Calculated properties

| crystal | space group | case | theory | remark | result |
|---|---|---|---|---|---|
| ScPtNiSn | F-43m | (110) surface, 4.5 Å film | HSE06 | doubtful: it includes the strain energy of another functional's geometry | surface energy 1.21 J/m2 |
| hexagonal CaPd6Y | P-6m2 | neutral Ca on the Pd site (CaPd) (site 2 of 2), 24-atom supercell, referenced to the pure elements | r2SCAN+SOC | - | defect formation energy -0.08 eV |
| HfPdSi | Pnma | - | LDA | - | calculated gap between filled and empty levels 0.000 eV |
| hexagonal HfNSnZr | P-6m2 | - | r2SCAN+rVV10+SOC | - | density of states within about 0.4 eV of the Fermi level 0.420 states/eV per atom |
| HfZrSnS6 | R3 | sheet, 3 layers | r2SCAN+D3(BJ)+SOC | - | cleavage energy 0.33 J/m2 |
| L12 Fe3Pt | - | Fe-site Pb (PbFe), 1 of 24 replaced | r2SCAN | - | mean distance from the doped site to its 12 nearest neighbours 2.809 Å; change in volume per atom 2.961 % |
| rhombohedral As2Cu3Fr3 | R-3m | As-site S (SAs), 1 of 8 replaced | r2SCAN | - | lattice constant a 6.429 Å; lattice constant c 21.33 Å; mean distance from the doped site to its 3 nearest neighbours 2.207 Å; change in volume per atom -1.072 % |
| monoclinic B4InN5 | Cm | - | PET-OMat-S (machine-learned potential) | - | volume 7.5 Å³/atom |